DFT results

With harmonic transition-state theory on RPBE//rev-vdW-DF2, we obtain for the reaction Rh(C2H4)(Cp)* → Rh(Cp)* + C2H4* on Si-terminated MnP-type RhSi(011) (axes b < a < c) a lg(k_fwd/s⁻¹) at 200 °C of 10.2, a lg(k_fwd/s⁻¹) at 300 °C of 10.9, a lg(k_fwd/s⁻¹) at 400 °C of 11.4 and a log₁₀(k_−1/s⁻¹), reverse step, per site with θ = 1 for each reacting adsorbate, T = 300 °C of 1.3.
With r2SCAN+rVV10, we obtain for one He atom in a-TiO2 (lowest-energy interstitial site of one cell, centre 2.49 Å from the nearest pristine host atom, shortest contact with the host He···O 2.52 Å) (remark: not checked against measurements; a learned potential made the glass) an incorporation energy relative to the isolated gas species (negative if bound) of 0.08 eV and a zero-point energy correction to the solution energy of 0.05 eV.
With r2SCAN+rVV10, we obtain for the reaction Y-O + HF → Y-F + H-O of one molecule with one Y-O bond in a-Y2Si2O7 (at one representative 2.22 Å Y–O bond, attacked Y coordinated by 7 O, leaving O by 1 Si and 2 Y at 100° and 131° to that bond) (remark: a learned potential made the glass) a calculated supercell bandgap at the Γ point prior to insertion of the molecule of 4.72 eV.
Calculations on Si2(a) → 2 Si(a) over Ru(10-15) with harmonic transition-state theory on rev-vdW-DF2 (remark: this method missed its lab check on barriers; an adsorbate's atoms are at most weakly bonded to each other) yield a lg(k_fwd/s⁻¹) at 200 °C of 5.2, a lg(k_fwd/s⁻¹) at 300 °C of 6.5 and a lg(k_fwd/s⁻¹) at 400 °C of 7.5.
Calculations on Mn incorporated on the Zn sublattice in OZn (total spin moment of 4 μB in the +1 charge state and 5 μB in the 0 charge state) with DFT-HSE06 (remark: such energies were too low in their lab check) yield a vertical photoluminescence energy for electron capture at charge +1 of 0.20 eV, a Franck-Condon photoionization energy for electron release from charge 0 of 2.49 eV, a vertical emission energy for radiative capture of a hole by the defect in charge state 0 of 0.05 eV and an E_abs for hole photoemission to the valence band from q = +1 (vertical) of 2.35 eV.
Calculations on the gas-phase reaction GaH2Ph → GaH + C6H6 with PBE0-D3(BJ) (remark: not checked against measurements) yield a one-step enthalpy of the transition state relative to the reactants at 298 K of 254.6 kJ/mol and a single-step entropy of the transition state relative to the reactants at 298 K and 1 bar of 16 J/(mol K).
Calculations on the reaction Mo(NtBu)2(NMe2)2 → Mo(NtBu)2(NMe2)* + NMe2* (Mo(NtBu)2(NMe2)2 = bis(tert-butylimido)bis(dimethylamido)molybdenum) at a full inhibitor layer of butanal (bound by butanal → C4H7O* + ½ H2; 5.6 per nm²), less one molecule per cell, on bare TiN(100) slab (lateral cell area 1.78 nm², under 10 Pa of gas) with transition-state theory on rev-vdW-DF2//r2SCAN+rVV10 (remark: not checked against measurements; a product has no bond to the surface, and might desorb; an unconfirmed saddle; the product can fall back, so it assumes a further step that takes 1 s; with estimated vibrations) yield a log10(r_net / s⁻¹) per site at 150 °C, competing reactions neglected of -29.3, a log10(r_net / s⁻¹) per site at 250 °C, competing reactions neglected of -25.7 and a log10(r_net / s⁻¹) per site at 350 °C, competing reactions neglected of -24.5.
With ωB97M-V//PBE0-D3(BJ), we obtain for gaseous Pd(C5Me5)2 (remark: a ground state's spin is unsure) a triplet energy relative to the singlet state of 10.2 kJ/mol.